Simulation summary

Calculations on Al₂Sc in #227 with RPBE on rescaled r2SCAN geometries yield a bulk DOS at the Fermi level of 0.631 states/(eV atom).

With r2SCAN+rVV10, we obtain for SiMe3Cl adsorbed on hydroxylated tetragonal SrTiO3(001), SrO-ended, with 3.3 OH that bridge two Sr and 3.3 lattice OH per nm² (adsorbed without dissociation, 0.83/nm²) (remark: the real surface's reconstruction is left out; the surface is metastable, as it has a lower form; at best metastable, as a reacted form is lower in r2SCAN+rVV10) a surface deformation energy of 0.05 eV, an adsorbate deformation energy of 0.02 eV, an interaction energy between the distorted adsorbate and distorted surface of -0.69 eV and a nonlocal vdW term of the adsorption energy of -0.33 eV.

With PBEsol, we obtain for randomly placed Ir atoms on Rh sites in Rh in Fm-3m (5.8 per 100 lattice sites) a typical spacing from one iridium atom to the closest other iridium atom of 3.42 Å, a typical distance d(Ir–Rh) to the closest Rh atom of 2.66 Å and a typical spacing from one rhodium atom to the closest other rhodium atom of 2.67 Å.

Calculations on an O atom (bonded to 3 In; to 4 In without the defect; 3.11 Å from the defect) at interstitial H (charge -1; as a hydroxyl; nearest metals Zn at 2.5 Å, In at 2.7 Å, In at 2.9 Å, In at 2.9 Å and In at 3.1 Å) in amorphous In-Zn oxide (In:Zn = 5:1) with LAK on r2SCAN geometries (remark: such values missed their lab check; a learned potential made the glass; it may ionize in a larger cell; metals trap two of the electrons, and in HSE06 such forms are almost never as stable as charge +1; includes a lasting rearrangement of the glass) yield a ¹⁷O NMR quadrupolar coupling parameter C_Q of 2.97 MHz.

Calculations on gaseous POCl2 (name: dichlorooxophosphorus) with binary-encounter-Bethe (BEB) theory on G0W0 levels//ωB97X-D3(BJ) (remark: not checked against measurements) yield an incident electron energy at maximum ionization cross section of 76 eV.

With r2SCAN, we obtain for an In atom (bonded to 6 O; 3.50 Å from the defect) at an O vacancy (charge 0; the missing O was bonded to 4 In; nearest metals In at 2.0 Å, In at 2.1 Å, In at 2.3 Å, In at 2.8 Å and In at 3.4 Å) in amorphous form of In₂O₃ (remark: not checked against measurements; a learned potential made the glass; the structure isn't a minimum in HSE06; it may ionize in a larger cell; with the core hole its sign may differ) an initial-state contribution to the In 1s binding energy shift from the average over In atoms in the defect-free film of -0.37 eV and an In 1s binding energy shift in the initial-state approximation, relative to the same atom without the defect of 0.02 eV.

With optB88-vdW on rev-vdW-DF2 geometries, we obtain for an ordered monolayer of the carboxylic acid C9H18O2 (R-COOH → RCOO* + H*, R = octyl, H* on a surface anion) on bare β-Ga2O3(010) (2.91 molecules per nm², 2 per cell) (remark: not checked against measurements; the uncoated surface has a lower, rebuilt form) a SAM formation energy per molecule vs the unfunctionalized surface and gas-phase precursor (negative if exothermic) of -3.45 eV.

With PBEsol on HSE06 geometries, we obtain for F on O's site next to Ga on Al's site in θ-Al2O3 in C2/m (charge 0, spin 1/2, on the Al site with 4 O at a mean 1.77 Å and the O site with 3 Al at a mean 1.83 Å, about Cs symmetry, nucleus: F with 2 Al at 1.85 Å, part of the defect, 2.21 Å from the atom with the most spin) (remark: this charge is never the stable one) an atomic spin population (Voronoi partitioning) of 0.112 electrons.